* gas-phase reaction TeMe(SiMe3) → TeMe + SiMe3: PBE0-D3(BJ) initial-state Te-Si bond length for the ligand that is lost 2.508 Å, total Wiberg-Mayer bond order to the leaving ligand 0.96, relaxed bond force constant k_relaxed for the bond that dissociates 157 N/m, QTAIM charge of the leaving ligand in the reactant 0.51 e, unrelaxed electronic dissociation energy 304 kJ mol⁻¹
* the gas-phase reaction Te(SiH3)Cl → TeCl + SiH3: PBE0-D3(BJ) initial-state Te-Si bond length for the ligand that is lost 2.498 Å, total Wiberg-Mayer bond order to the leaving ligand 1.02, relaxed bond force constant k_relaxed for the bond that dissociates 161 N/m, QTAIM charge of the leaving ligand in the reactant 0.49 e, unrelaxed electronic dissociation energy 277 kJ mol⁻¹